DFT results

Formula; Space group; Method; Shear modulus [GPa]; Modulus of elasticity [GPa]
Mn7Sb10O18I8; P-1; r2SCAN+U+rVV10; 14; 35
Mg₂HgZnS₄ (magnesium mercury zinc sulfide); I4̄2m, tetragonal; r2SCAN+rVV10; 21; 58
Ta2Mn; I4/mmm; r2SCAN; 111; 287
Ac4 Ge1 Se3; I4/mmm, tetragonal; r2SCAN+rVV10; 36; 90
Ca2CrWO6; P-1; r2SCAN+U; 78; 205
intermetallic Li₃Rh₂Bi₂; R3̄m, rhombohedral; r2SCAN; 30; 79
TbNb6Sn6; P6/mmm; r2SCAN; 82; 201
RuIn₃Al₈Sb₁₂ (ruthenium indium aluminum antimonide); P1, triclinic; r2SCAN+rVV10; 25; 65
AcNiAl; P213; r2SCAN; 26; 70
Rb₃SnBr₆ (rubidium tin bromide); R3̄, rhombohedral; r2SCAN; 4; 11
Hf₅ZrC₆ (hafnium zirconium carbide); C2/m, monoclinic; r2SCAN; 190; 453
Ba3Ta5O15; P4/mbm; r2SCAN; 108; 273
Ag₆Mo₁₀O₃₃ (silver molybdenum oxide); P1̄, triclinic; r2SCAN; 17; 47
intermetallic Hf₂TcAl; P4/mmm, tetragonal; r2SCAN; 88; 222
SrRuO₄ (strontium ruthenium oxide); I4₁/a, tetragonal; r2SCAN; 27; 73
Ac6IrO12; R-3; r2SCAN; 45; 120
Lu₁₂Ta₃WO₂₈ (lutetium tantalum tungsten oxide); P1, triclinic; r2SCAN; 70; 182
intermetallic Sc₅Pb₃; P6₃/mcm, hexagonal; r2SCAN+rVV10; 51; 124
ordered SiTe₀.₈₇₅S₀.₁₂₅; P1̄, triclinic; r2SCAN+D4; 14; 35
intermetallic Mg₁₇TlAl₁₁; Cm, monoclinic; r2SCAN; 25; 65
Ba1 O48 Rh8 Sr7 Te8; C2, monoclinic; r2SCAN; 45; 118
Ag2 In2 S6 Si1; Cc, monoclinic; r2SCAN; 18; 46
Nb₂Co₁₂P₇ (niobium cobalt phosphide); P6̄, hexagonal; r2SCAN; 111; 288
As2 Ba1 Cu1 O7; P2₁/c, monoclinic; r2SCAN; 29; 75